DFT results

At the RPBE level, AsH₃ adsorbed on the clean Pt(111) surface (coverage 0.94 per nm², intact) (remark: at best metastable, as a reacted form is lower in r2SCAN+rVV10) shows a shortest As(adsorbate)-Pt(surface) bond length of 2.38 angstrom.